DFT results

| compound | symmetry | case | method | remark | result |
|---|---|---|---|---|---|
| GaTlZnO4 | No. 160 | - | DFT-PBE | - | calculated electronic band gap 0.36 eV |
| Sn2CuAu(10-10) surface | No. 164 | thickness t = 7.3 Å | DFT-PBE | - | work function Φ 4.20 eV |
| CaRuO3 | Pnma | (100) surface, 11.1 Å film | DFT-PBEsol | - | mean nearest-neighbour distance 2.010 Å; film thickness (nucleus to nucleus) 10.23 Å; shortest interatomic distance 1.843 Å |
| β-Ag2Te | P21/c | (001) surface, 11.6 Å film | DFT-PBE | doubtful | electronic DOS in a window of about ±0.2 eV centered on the Fermi energy 0.039 states/eV per atom |